near-interface V_O–F complex for SiO2 on polar-face 4H-SiC, d = 3.1 Å into a-SiO2 from interface 1, 4H-SiC(0001) Si face / a-SiO2 by r2SCAN (remark: one site in one model; not checked against measurements) -> binding energy (positive if bound) relative to interstitial F 3.2 Å into the amorphous SiO2 (Fermi level at the VBM of 4H-SiC) 5.26 eV, binding energy (positive if bound) relative to interstitial F 3.2 Å into the amorphous SiO2 (Fermi level at mid-gap of 4H-SiC) 2.98 eV, binding energy (positive if bound) relative to interstitial F 3.2 Å into the amorphous SiO2 (Fermi level at the CBM of 4H-SiC) 0.98 eV